First-principles data

According to PBEsol, a (1 0 0) slab of Al2In3P3As2 (Imm2, orthorhombic) (4.1 Å film) has an electron affinity of 3.8 eV.
According to HSE06, SrLu2F8 (C2/m) has a density of 6.826 g/cm³, a mean distance to the nearest neighbour of 2.262 Å, a lattice constant a of 6.852 Å, a lattice constant b of 10.18 Å, a lattice constant c of 4.189 Å and a β of the conventional cell of 101.1 °.